Calculated properties

Q: What does r2SCAN give for the (110) facet of CsCl-type LaAg (13.3-Å-thick slab)?
A: The density of states within about 0.2 eV of the Fermi level is 0.987 states/eV per atom.

Task: estimate the PBEsol result for the (10-10) facet of CrRhAs (chromium rhodium arsenide) (No. 189) (11.1-Å-thick slab) (remark: not the ground state).
Answer: work function 4.46 eV